Simulation summary

Crystal  System  Functional  Effective coordination number of La  Average bond length of La [Å]  Effective coordination number of Hf  Average bond length of Hf [Å]  Effective coordination number of Zr  Average bond length of Zr [Å]
vacancy-compensated La-doped Pca2₁ Hf₀.₅Zr₀.₅O₂, La on 6.25% of cation sites and vacancies on 1.56% of O sites  polar-phase (001) in-plane lattice, ε∥ = 0%, this phase in its lowest-energy epitaxial orientation, single quasirandom Hf₁₅Zr₁₅La₂O₆₃ supercell  r²SCAN+rVV10  6.5  2.393  6.7  2.133  6.5  2.141